Calculated properties

| Compound | Symmetry | Case | Functional | Remark | Result |
|---|---|---|---|---|---|
| B₃Sb₂As | Imm2, orthorhombic | +1.5% biaxial (001) strain at constant perpendicular cell length | GGA-PBEsol | - | orientationally averaged effective hole mass (harmonic average) 0.211 m₀; energy relative to the unstrained structure 6.143 meV/atom; mean in-plane stress σ_∥ (positive = tensile) 3.917 GPa |
| SnSb₂O₆ | R3, rhombohedral | +1.5% [112̄0] uniaxial strain | r²SCAN+rVV10 | doubtful | orientationally averaged effective hole mass (harmonic average) 2.333 m₀ |
| WMoS₃Se | Cm, monoclinic | +1.5% biaxial (100) strain at constant perpendicular cell length | GFN1-xTB (tight binding) | doubtful: it relaxed to a cell whose proportions differ from the given one's by over 8% | orientationally averaged effective hole mass (harmonic average) 0.801 m₀; energy relative to the unstrained structure 5.019 meV/atom; mean in-plane stress σ_∥ (positive = tensile) 2.949 GPa |
| YIn₂GaO₆ | R3, rhombohedral | - | GGA-PBE | - | orientationally averaged effective hole mass (harmonic average) 1.931 m₀ |